Calculated properties

- zinc blende ZnS in F-43m, cubic: PBEsol E − E(P63mc) -1.41 meV per atom
- CoNi3Ge2Si2 in Pm: PBEsol lattice parameter along the a axis 5.249 angstrom, lattice constant b 3.278 angstrom, lattice parameter c 5.745 angstrom, ρ_calc 7.333 g/cm^3, mean nearest-neighbour distance 2.285 angstrom, angle between the a and c axes of the conventional cell 90.17 degrees
- rhombohedral ScInGa2O6 in R3, rhombohedral: SevenNet-l3i5 (machine-learned potential) average volume per atom 11.3 A^3/atom
- Eu6CdIn in P-6m2: r2SCAN largest on-site spin moment 7.159 μ_B